Calculated properties

formula, symmetry, observed, theory, formation enthalpy [eV/atom]
cubic BrIn, Fm-3m, BrIn (Cmcm): formation enthalpy -41.9 kcal/mol (298 K), r2SCAN, -0.71
orthorhombic NbSb, Cmcm, -, r2SCAN, -0.09